Calculated properties

compound	system	method	remark	result
clean m-HfO2(001)	Ru atom (bonded to 10 C) of intact adsorbed RuCp2, adsorbed at a surface density of 0.95 × 10¹⁴ per cm²	r2SCAN+rVV10	the surface is metastable, as it has a lower form; a bond of the surface opens	Ru-C bond length (min) 2.15 angstrom; d_max(Ru–C) 2.19 angstrom; perpendicular height above the outermost heavy atom of the adsorbate-free substrate 3.6 angstrom
hydroxylated low-cristobalite SiO2(101) with 4.9 non-geminal silanols per nm²	etch step (*O)3SiF + HF(g) + H2O(g) → (*O)2SiF2 + *OH + H2O(g) (HF breaking the Si-O back bond, with H2O as the proton's relay; biaxially strained by +4%), 1.76 nm² slab cell	HSE06-D3(BJ)//r2SCAN+rVV10	not checked against measurements	co-adsorption energy of both molecules before reaction (negative if bound) -1.33 eV; reaction energy ΔE = E(separated products) − E(separated reactants) -0.20 eV; ΔE (separated reactants → separated products, best site) -0.37 eV; final-state energy before desorption, relative to the separated reactants -0.83 eV; energy to desorb the gaseous product 0.63 eV